Simulation summary

| Formula | Space group | System | Theory | Calculated energy gap [eV] |
|---|---|---|---|---|
| HfSiC₂ | R3m | +2.4% (0001) biaxial strain, out-of-plane dimension fixed | hybrid DFT (HSE06) | 2.11 |